Calculations on FeSe2Tl [C2/m] with r2SCAN+rVV10 yield a bulk over shear modulus of 3.08, a longitudinal sound speed of 2.33 km/s, a transverse sound speed of 1.11 km/s, a mean sound speed of 1.25 km/s, a Debye temperature of 126 K and a minimum lattice thermal conductivity of 0.29 W/(m K).

With DFT-r2SCAN, we obtain for ReSTe [F-43m] a bulk over shear modulus of 1.65, a longitudinal sound speed of 4.06 km/s, a transverse sound speed of 2.35 km/s, a mean sound speed of 2.61 km/s, a Debye temperature of 278 K and a minimum lattice thermal conductivity of 0.63 W/(m K).